DFT results

When a Ga atom (bonded to 4 O; 2.79 Å from the defect) at an O vacancy holding two H (charge 0; as two H on metals; the missing O was bonded to 3 In and 1 Zn; nearest metals Zn at 1.9 Å, In at 2.2 Å, In at 2.2 Å, In at 2.3 Å and Ga at 3.1 Å) in a-InGaZnO$_4$ model prepared by cooling at 3 K/ps is calculated with r2SCAN (remark: not checked against measurements; a learned potential made the glass; with the core hole its sign may differ), the initial-state Ga 1s binding-energy shift (relative to its element's mean in the defect-free film) is -0.25 eV and the initial-state Ga 1s binding-energy shift (relative to the same atom without the defect) is 0.19 eV.